Computed values

1. adsorbate-free Ru(0001), surface Ru atom (bonded to 9 Ru, and to Mo of the adsorbate; level with the adsorbate-free surface's top heavy atom; one of 2 alike) beside intact adsorbed Mo(C6H6)2, θ = 0.99 nm⁻²: r2SCAN ΔSCF on r2SCAN+rVV10 geometries (remark: its lab check passed, but had no case like this; partly dissociated, with a bond stretched by over 18%; at best metastable, as a reacted form is lower) BE(Ru 3d5/2) relative to the Fermi edge with single-line experimental calibration 279.69 eV, Ru 3d5/2 CLS relative to the substrate component -0.30 eV, initial-state component of the Ru 3d5/2 binding energy shift with respect to the substrate line -0.26 eV, Ru 3d5/2 final-state shift vs. the substrate line -0.04 eV
2. bare RuAl(110), surface Ru atom (bonded to 6 Al and 4 Ru, and to Ga of the adsorbate; level with the adsorbate-free surface's top heavy atom; one of 2 alike) beside reacted GaEt3 (split into C2H5Ga (on Al and Ru) and 2 × C2H5 (on Ru)), coverage 1.00 per nm²: r2SCAN ΔSCF on r2SCAN+rVV10 geometries (remark: its lab check passed, but had no case like this; its calibration, in a metal, may not carry over; other products may be lower) BE(Ru 3d5/2) relative to the Fermi edge with single-line experimental calibration 278.68 eV